Simulation summary

Within PBEsol on r2SCAN+rVV10 geometries, rutile TiO2 with 4 interstitial H and 1 Ti vacancy in 8 formula units (stress-free P1 cell, most stable atomic arrangement found, axes from the ideal rutile unit cell (a ≤ b)) (remark: this method missed its lab check) is found to have a high-frequency dielectric constant along a of 6.13, a bb component of the electronic dielectric tensor of 6.12 and an ε∞ along c of 6.98.

A Zn atom (bonded to 3 O; 3.21 Å from the defect) at an O vacancy (charge 0; the missing O was bonded to 1 In and 2 Ga; nearest metals Ga at 1.5 Å, In at 1.9 Å, Ga at 2.7 Å, Zn at 3.2 Å and Zn at 3.3 Å) in InGaZnO₄ in a low-density amorphous state at 4.75 g/cm³ was studied in DFT (r2SCAN) (remark: not checked against measurements; a learned potential made the glass; with the core hole its sign may differ), where its Zn 1s binding energy shift in the initial-state approximation, relative to the Zn mean in the pristine film equals 0.78 eV and its initial-state chemical shift of the Zn 1s XPS binding energy from the same atom's defect-free value equals -0.05 eV.

gaseous ZrCl2Br2 (name: dibromodichlorozirconium) was studied in ωB97M-V//ωB97X-D3(BJ), where its ΔE for cation relaxation from the neutral equilibrium structure equals -0.66 eV and its anion energy change on optimisation from the neutral molecule's geometry equals -0.50 eV.

a single F-for-O substitution in an amorphous oxide with cation composition In:Ga:Zn = 2:1:3 (site-averaged value) was studied in HSE06 (relaxed in HSE06) (remark: a learned potential made the glass; not checked against measurements), where its reaction energy ΔE for V_O (charge 0) + ½F₂ → filled site (charge +1) with EF at the conduction band minimum (negative if favourable) equals -4.38 eV.

gaseous YMe (name: methylyttrium) was studied in binary-encounter-Bethe (BEB) theory on Hartree-Fock orbitals with an ωB97M-V threshold (remark: not checked against measurements; Hartree-Fock's electronic state may differ from DFT's), where its electron-impact TICS at 8 eV equals 1.51 Å², its electron-impact TICS at 10 eV equals 2.89 Å², its electron-impact TICS at 12 eV equals 4.14 Å², its electron-impact TICS at 15 eV equals 5.58 Å², its electron-impact TICS at 20 eV equals 7.46 Å² and its electron-impact TICS at 30 eV equals 9.15 Å².

a free-standing (110) film of 10 cation layers cut from rock salt (Fm-3m) MgO (2×2 cell, with 2 × (O replaced by 2 F) on each face per 50 Å² cell) was studied in one-shot HSE06 on r2SCAN+rVV10 orbitals and geometries (remark: not checked against measurements), where its surface energy σ (mean of both faces, relative to the crystal and free HF and H2O at 0 K) equals 0.04 J/m², its energy relative to the bulk rock salt (Fm-3m) phase and free HF and H2O at 0 K equals 6.6 meV per cation, its E(products) − E(reactants) per O replaced by 2 F when the clean slab reacts with HF and liberates H₂O equals -3.663 eV and its ionization energy shift with respect to the bare film (referenced to the bulk band edge, average of both faces) equals 1.86 eV.

Within hybrid DFT (HSE06), the V_O–V_Hf complex in monoclinic HfO₂ in P2₁/c (most stable geometry for each charge state) (remark: not checked against measurements) is found to have a lowest principal value of the defect elastic dipole, q = -2, Fermi energy at the valence-band maximum (expansion positive) of 0.3 eV, an intermediate principal value of the elastic dipole tensor (positive = expansive) for charge state -2, Fermi level at the VBM of 4.0 eV and a maximum principal elastic dipole, charge -2, EF − E_VBM = 0 (positive for expansion) of 10.9 eV.

Within DFT (r2SCAN), the V_Si–N_Si complex in Si (charge 0, Cs symmetry, atom: the defect's N, with 3 Si as neighbours) is found to have a largest principal self-force constant with all other atoms frozen of 19.2 eV/Å², an on-site IFC (intermediate axis, other atoms fixed) of 19.0 eV/Å² and an on-site force constant along the softest direction (all other atoms fixed) of 5.97 eV/Å².